compound	space group	case	method	volume [Å³ per atom]
trigonal Hg2Cd4STe5	P3m1	-	TM	33
monoclinic bismuth gallium oxide (BiGaO3)	Cm	pressurized to 12 GPa	DFT-r2SCAN	12